First-principles data

The reaction O-H* + MoOF4 → O-MoOF3* + HF on native copper oxide modeled as Cu₂O(100) with 5.6 bridging OH nm⁻² (at a gas pressure of 10 Pa, in a 1.43 nm² simulation cell) was studied in transition-state theory on optB88-vdW//r2SCAN+rVV10 (remark: not checked against measurements), where its activation energy from the local Arrhenius slope for gaseous product desorption at 250 °C equals 0.33 eV and its decadic logarithm of the rate constant for release of the gaseous product from the surface in s⁻¹ at 250 °C equals 12.3.